First-principles data

hcp Ru(11-20) with one adsorbed Ti atom per cell, 80 Å² surface cell / r²SCAN (remark: not checked against measurements) / k∥-conserving fraction of electron reflection 0.66 / electron interband reflection coefficient 0.49
Al-terminated C2/m CuAl(001) with a flat, clean surface, cut with its top layer 0.22 Å above the next (Al) layer, termination variant 1, 146 Å² surface cell, cell with β = 125° / r²SCAN (remark: not checked against measurements; the bare face reconstructs in this cell) / k∥-conserving fraction of electron reflection 0.65 / electron interband reflection coefficient 0.44
Si-terminated fluorite CoSi2(111) with one adsorbed Ru atom per cell, cut with its top layer 0.77 Å above the next (Co) layer, 147 Å² surface cell / r²SCAN (remark: not checked against measurements) / k∥-conserving fraction of electron reflection 0.58 / electron interband reflection coefficient 0.46
fcc Al(111) with a H coverage of 8.1 atoms/nm², randomly deposited and annealed, average of 2 samples, 111 Å² surface supercell / r²SCAN (remark: not checked against measurements) / k∥-conserving fraction of electron reflection 0.36 / electron interband reflection coefficient 0.10